DFT results

ordered W0.25Mo0.75P1.5Sb0.5 in Cm, monoclinic by SevenNet-l3i5 (machine-learned potential) -> cell volume per atom 16.6 Å³/atom
C12H6Se6 in C2/c, monoclinic, at p = 4 GPa by r²SCAN+D3(BJ) (remark: without LO-TO splitting) -> highest-frequency Γ mode without LO–TO splitting 3250 cm^-1
Co3Fe in P6_3/mmc, hexagonal by PBEsol+SOC -> magnetic moment per atom 1.78 μ_B/atom
Li2CaAsP in Fmm2, orthorhombic, I4mm-ordered by rev-vdW-DF2 -> density of states within about 0.4 eV of the Fermi energy 0.174 states/eV per atom
Sr6TaO8 in Fm-3m, cubic by HSE06 -> computed VBM–CBM gap 0.00 eV
Nb2MoAl7Co in Cm, monoclinic by HSE06 -> computed VBM–CBM gap 0.00 eV
Sn5STe4 in Imm2, at 4 GPa by PBEsol -> length of lattice vector a 4.270 Å, b-axis length 30.15 Å, c lattice constant 4.310 Å, ρ 6.798 g/cm3, average nearest-neighbour interatomic distance 2.928 Å, minimum first-shell coordination distance d_min of S 2.784 Å
LaYO3 (lanthanum yttriate) in Pm-3m, cubic by mBJ -> 50th-percentile optical transition energy 6.359 eV
InZnBi in Cm, monoclinic by PBEsol -> average distance from the Zn site to its first coordination shell 2.851 Å
CrPt6In in P4/mmm by PBEsol -> density of states within about 0.2 eV of the Fermi energy 1.111 states/eV per atom, spin polarization near E_F 47.07 %, maximum site-projected spin moment 2.446 Bohr magnetons, orbital magnetic moment of the most magnetic element 0.134 Bohr magnetons
high tridymite (silicon(IV) oxide), strained +1.2% in shear between [1-100] and [0001] by r2SCAN (remark: doubtful) -> hole eff. mass (directional harmonic avg.) 1.471 mₑ
Mg2HgZnS4 in Cm by MACE-MPA-0 (machine-learned potential) (remark: without LO-TO splitting) -> highest-frequency Γ mode without LO–TO splitting 320 cm^-1
orthorhombic dibismuth triselenide in Pnma, orthorhombic, +1.5% biaxial strain parallel to (001) by HSE06 -> computed minimum direct energy gap 1.432 eV; vs experiment: unstrained Bi2Se3 (tetradymite, R-3m): band gap = 0.27 eV (298 K)
MgSc2N in P63/mmc, -3% biaxial strain in the (0001) plane by r2SCAN -> cell volume per atom 17.0 Å³/atom
CS2 in Pbcn, at 2 GPa by r²SCAN+D3(BJ) -> computed minimum direct energy gap 2.773 eV
ordered HgSe0.5Te0.5 in I-42m, tetragonal by r2SCAN -> cell volume per atom 32.5 Å³/atom